DFT results

We ran sX-LDA on Zn2Al3InO8 (space group R-3m, rhombohedral) and found that its calculated band gap is 4.44 eV. We ran r2SCAN meta-GGA on LaPdGe2Si (space group I4mm) (-2% biaxial strain in the (100) plane) and found that its calculated band gap is 0.00 eV. We ran SCAN+rVV10 on Ta5Mo (space group P-3m1, trigonal) and found that its calculated band gap is 0.00 eV. When BaLa2TiO6 (space group C2/m) is calculated with HSE06 hybrid DFT, the calculated band gap is 4.50 eV. We ran GW (G0W0 from PBE) on N3Cl (space group Cmc21, orthorhombic) and found that its calculated band gap is 5.90 eV. When BeZn4S4Se (space group Imm2, orthorhombic) is calculated with HSE06 hybrid DFT, the calculated band gap is 3.35 eV. When HfZr3O8 (space group Pmm2, orthorhombic) is calculated with HSE06 hybrid DFT, the calculated band gap is 6.03 eV. We ran HSE06 hybrid DFT on Al4NP2As (space group Pmm2) (+1% uniaxial strain along [001]) and found that its calculated band gap is 1.49 eV.